Q: What does PET-OMat-S (machine-learned potential) give for Cs5KSb2 (P-6m2, No. 187)?
A: The E_f is -0.38 eV per atom.

Q: What does DFT-r2SCAN give for Sc2CoNiZn2 (Pmma, No. 51) (2 + 2 superlattice)?
A: The E_f is -0.34 eV per atom.

Q: What does PET-OMat-S (machine-learned potential) give for copper indium ditelluride (CuInTe2) (Pmn21, No. 31)?
A: The E_f is -0.24 eV per atom.
In the lab, CuInTe2 (I-42d) shows a formation enthalpy of -107.1 kJ/mol.

Task: estimate the MACE-MPA-0 (machine-learned potential) result for BaCaAg (Cmcm, No. 63).
Answer: E_f -0.17 eV per atom

Task: estimate the PET-MAD-S 1.6 (machine-learned potential) result for Au4In4BiSb (P-3m1) (1 + 1 superlattice).
Answer: E_f -0.15 eV per atom

Task: estimate the DFT-PBEsol result for CoRuNiAl (P4/mmm, No. 123) (2 + 2 superlattice).
Answer: E_f -0.18 eV per atom

Q: What does DFT-r2SCAN give for Ga2VPO8 (P-4) (1 + 1 superlattice)?
A: The E_f is -2.32 eV per atom.

Q: What does DFT-PBEsol give for CsKNbVN4 (Pmm2) (2 + 2 superlattice)?
A: The E_f is -0.80 eV per atom.

Task: estimate the MACE-MPA-0 (machine-learned potential) result for a sheet of Ge2SeTe (remark: doubtful: it includes the strain energy of another functional's geometry).
Answer: E_f -0.09 eV per atom

Task: estimate the DFT-r2SCAN result for Y2CrFeIn (Pmma) (2 + 2 superlattice).
Answer: E_f 0.09 eV per atom

Task: estimate the DFT-PBEsol result for Ni3HgAlGa (Pmmm, No. 47) (2 + 2 superlattice).
Answer: E_f -0.35 eV per atom

Task: estimate the TM result for β-Cu3Ti (remark: doubtful: it includes the strain energy of another functional's geometry).
Answer: E_f -0.08 eV per atom

Q: What does DFT-PBEsol give for Hf2GaB (R3m)?
A: The E_f is -0.43 eV per atom.

Task: estimate the rev-vdW-DF2 result for LiTlBr2Cl2 (Cm, No. 8) (1 + 1 superlattice).
Answer: E_f -1.14 eV per atom

Q: What does DFT-PBEsol give for BaSrMg4Cu2In2 (P4mm) (1 + 1 superlattice)?
A: The E_f is -0.16 eV per atom.

Task: estimate the DFT-r2SCAN result for Ta2WAl (P4/mmm, No. 123).
Answer: E_f -0.15 eV per atom

Q: What does SevenNet-0 (machine-learned potential) give for CrIr (Pmma, No. 51)?
A: The E_f is -0.27 eV per atom.

Task: estimate the DFT-PBEsol result for TaAlSi (P21/m) (4 + 4 superlattice).
Answer: E_f -0.30 eV per atom

Q: What does DFT-HSE06 give for CaCuAuSn2 (P2/c, No. 13) (2 + 2 superlattice)?
A: The E_f is -0.41 eV per atom.

Task: estimate the DFT-PBEsol result for LuHfMnNi2 (Pmmn, No. 59) (2 + 2 superlattice).
Answer: E_f -0.28 eV per atom

Task: estimate the DFT-PBEsol result for AgCu2I2Br2 (P-42m) (2 + 2 superlattice).
Answer: E_f -0.38 eV per atom

Q: What does DFT (LDA) give for Ta2VMn (P4/mmm, No. 123) (remark: doubtful: it includes the strain energy of another functional's geometry)?
A: The E_f is -0.11 eV per atom.

Task: estimate the DFT-PBEsol result for AuInGeSe2S2 (C2) (1 + 1 superlattice).
Answer: E_f -0.30 eV per atom

Q: What does DFT-HSE06 give for Ba2Sr2SeSTe2 (Pmm2, No. 25) (1 + 1 superlattice)?
A: The E_f is -2.09 eV per atom.